Within DFT (PBEsol), Pd₂AgAu (Fm3̄m, cubic) is found to have a lowest zone-center optical phonon frequency (negative if imaginary) of 125.2 cm⁻¹. PtNi₃GeSi₃ (Pm, monoclinic) was studied in DFT (PBEsol), where its ΔH_f equals -0.57 eV atom⁻¹. L12 Pd3Fe (Pm-3m) was studied in r2SCAN meta-GGA, where its total magnetic moment per atom equals 1.12 μ_B/atom. Measurements on it find a saturation moment per atom of 1.1 μB (Cu3Au type, polycrystal, atomically ordered, extrapolated to 0 K, magnetisation). Within HSE06@PBE, cesium lead chloride (R3m, rhombohedral) (-0.5% biaxial strain in the (0001) plane) is found to have a computed band gap E_g of 2.46 eV. Within DFT-LDA, Fe₂CoNi (P4/mmm, tetragonal) (-0.75% biaxial strain in the (001) plane) is found to have a total magnetic moment per atom of 1.95 μ_B/atom. GeBi₂Sb₂Se₇ (P3m1, trigonal) was studied in rVV10, where its ΔH_f equals -0.31 eV atom⁻¹. ZrPtS₄ (P2/m, monoclinic) (-1.5% biaxial strain in the (100) plane) was studied in GW (G0W0@PBE) (remark: doubtful: the step to a band edge, which was taken from another method's bands, may not hold here), where its computed lowest direct band-gap energy E_dir equals 1.283 eV. KLaZr₂O₆ (P4/mmm, tetragonal) was studied in SevenNet-0+D3(BJ) (machine-learned potential) (remark: without LO-TO splitting), where its highest phonon wavenumber at q = 0 (without LO–TO splitting) equals 760 cm⁻¹. Within DFT (PBEsol), a nanosheet of germanium selenide is found to have a VBM depth below vacuum of 4.31 eV. Within MACE-MPA-0 (machine-learned potential), TaTiRu₂ (P4/mmm, tetragonal) is found to have a ΔH_f of -0.56 eV atom⁻¹. Within SCAN, cubic CaVO₃ (remark: doubtful: it includes the strain energy of another functional's geometry) is found to have a ΔH_f of -3.04 eV atom⁻¹. Within HSEsol, Zn₃S₂Te (I4̄m2, tetragonal) (-3% biaxial strain in the (001) plane) is found to have a computed lowest direct band-gap energy E_dir of 1.838 eV.